Calculated properties

formula  system  method  remark  zinc-67 isotropic hyperfine constant [MHz]  principal ⁶⁷Zn HFCC (smallest in magnitude) [MHz]  principal value of A(⁶⁷Zn) with the second-largest magnitude [MHz]  ⁶⁷Zn hyperfine coupling A_zz (largest-magnitude principal value) [MHz]
amorphous gallium zinc oxide with an atomic Ga:Zn ratio of 1:1  Zn atom (neighbours O at 1.90, 1.98 and 2.03 Å; H at 1.67 Å; nearest metal Ga at 2.98 Å; 1.67 Å from the defect) at an O vacancy holding one H (charge 0; as H on metal; the missing O was bonded to 1 Ga and 3 Zn; nearest metals Zn at 1.8 Å, Zn at 1.9 Å, Ga at 1.9 Å, Ga at 2.9 Å and Zn at 3.0 Å)  r2SCAN  not checked against measurements; a learned potential made the glass; it may ionize in a larger cell; the isotropic part lacks core polarization; this form is never the stable one in HSE06  9.6  5.8  7.9  15.2